Computed values

amorphous Fe72Nb16B12 / r²SCAN (remark: a learned potential made the glass) / ρ 7.73 g/cm^3
amorphous Al0.8Si0.12B0.08ON0.37 / r2SCAN+rVV10 (remark: a learned potential made the glass) / high-frequency relative permittivity (ε_∞) 3.13 / relative permittivity ε_r (static) 8.74
amorphous Nb2O5-GeO2-ZrO2 (molar ratio 56.2:21.9:21.9) / r2SCAN+rVV10 (remark: a learned potential made the glass; this method failed its lab check; its conductivities tend to be low) / harmonic (Allen-Feldman) thermal conductivity at 100 K 0.399 W/m·K / harmonic (Allen-Feldman) thermal conductivity at 150 K 0.540 W/m·K / harmonic (Allen-Feldman) thermal conductivity at 200 K 0.639 W/m·K / harmonic (Allen-Feldman) thermal conductivity at 250 K 0.710 W/m·K / harmonic (Allen-Feldman) thermal conductivity at 400 K 0.830 W/m·K / harmonic (Allen-Feldman) thermal conductivity at 500 K 0.869 W/m·K
amorphous Ta50Hf35Nb15 oxide / r2SCAN with HSE06's shift (remark: a learned potential made the glass) / computed optical band gap (Tauc) 4.394 eV / n(633 nm) 2.135
amorphous Sb53Te22S18Se7 / r2SCAN+rVV10 (remark: a learned potential made the glass) / harmonic vibrational heat capacity per unit mass at 100 K 0.185 J/(g K) / harmonic vibrational heat capacity per unit mass at 150 K 0.210 J/(g K) / harmonic vibrational heat capacity per unit mass at 200 K 0.222 J/(g K) / harmonic vibrational heat capacity per unit mass at 250 K 0.228 J/(g K) / harmonic vibrational heat capacity per unit mass at room temperature 0.231 J/(g K) / harmonic vibrational heat capacity per unit mass at 400 K 0.235 J/(g K)
amorphous Si0.79La0.21O1.43N0.31 / r²SCAN (remark: a learned potential made the glass) / energy of formation (E_form) -2.699 eV per atom
amorphous GeO2, N on O's site / HSE06 (remark: this method missed its lab check; a learned potential made the glass) / trap level σ over sites (vertical transition 0 → -1, energies from E_v) 0.17 eV / trap level σ over sites (vertical transition -1 → 0, energies from E_v) 0.54 eV
amorphous La2O3-SiO2-ZrO2-Sc2O3 (molar ratio 35.3:33.1:23:8.6) / r2SCAN+rVV10 (remark: a learned potential made the glass) / high-frequency relative permittivity (ε_∞) 3.84 / relative permittivity ε_r (static) 19.2